{"formula": "Ba2PoI2", "sg": "P-3m1, trigonal", "xc": "r2SCAN+rVV10 shifted to the HSE06 gap", "long-wavelength limit of the optical refractive index n∞": 2.11, "ion-clamped dielectric constant": 4.44, "RI at 589 nm": 2.23, "zero-frequency electronic birefringence Δn(0)": 0.041, "589 nm birefringence": 0.057, "Abbe's number": 12}
{"formula": "CeIn3Cl6", "sg": "P21/c, monoclinic", "xc": "r2SCAN+U", "magnetic polarization J [T]": 0.036}
{"formula": "Ba3In2PuO9", "sg": "P-3m1, trigonal", "xc": "r2SCAN+U", "indium electric field gradient (Vzz) [×10²¹ V/m²]": 1.72, "η of the EFG at In": 0.03, "magnitude of e²qQ/h at the In site [MHz]": 32.1, "highest nuclear quadrupole resonance frequency of indium [MHz]": 5.35}
{"formula": "SrAg3Al3", "sg": "P21/m", "xc": "r²SCAN", "R at λ = 450 nm [%]": 65, "R at λ = 550 nm [%]": 64, "R at λ = 633 nm [%]": 65, "R at λ = 650 nm [%]": 65}
{"formula": "Zr2V6Sb9", "sg": "P4/nmm, tetragonal", "xc": "r²SCAN", "4d orbital population per Zr atom (occupied states)": 3.2, "Zr 4d-band center vs. EF (occupied states) [eV]": -2.40, "3d orbital population per V atom (occupied states)": 4.0, "V 3d-band center vs. EF (occupied states) [eV]": -1.72, "5s orbital population per Sb atom (occupied states)": 1.6, "Sb 5s-band center vs. EF (occupied states) [eV]": -9.70}
{"formula": "PtSe2", "sg": "Pbca", "xc": "r2SCAN+rVV10", "bulk modulus B [GPa]": 45}
{"formula": "Y3In3ZrSe8", "sg": "R-3m", "xc": "r2SCAN+rVV10", "computed min. direct gap [eV]": 0.20}
{"formula": "Zr4MnPd", "sg": "P4/mcc, tetragonal", "xc": "r²SCAN", "average Bader charge of Zr [e]": 0.75, "average Bader charge of Mn [e]": -1.42, "average Bader charge of Pd [e]": -1.58}
{"formula": "K2Ac2IrO7", "sg": "R-3c, rhombohedral", "xc": "HSE", "computed energy gap [eV]": 1.9}
{"formula": "AcSbF8", "sg": "P21/m, monoclinic", "xc": "r²SCAN", "DOS effective mass md* of the conduction band [m_0]": 0.94, "conduction-band effective DOS at 300 K [cm⁻³]": 2.3e+19, "energy of the next conduction band above the lowest one [eV]": 0.64, "hole effective mass [m_0]": 28, "m*_DOS,h [m_0]": 33, "effective density of states in the valence band at 300 K [cm⁻³]": 4.7e+21}
{"formula": "Mg7Al3", "sg": "C2/m, monoclinic", "xc": "r²SCAN", "bare plasma frequency ωpl [eV]": 6.83, "rms electron group velocity at EF [×10⁵ m/s]": 10.0, "λ × ρ0 [×10⁻¹⁶ Ω m²]": 11.2, "lowest plasma frequency ωp [eV]": 6.29, "ħω_p (max) [eV]": 7.38, "best-axis ρλ [×10⁻¹⁶ Ω m²]": 9.58}
{"formula": "NaMn5Cl12", "sg": "C2/m", "xc": "r2SCAN+U+rVV10", "average Bader charge of Na [e]": 0.87, "average Bader charge of Mn [e]": 1.48, "average Bader charge of Cl [e]": -0.69}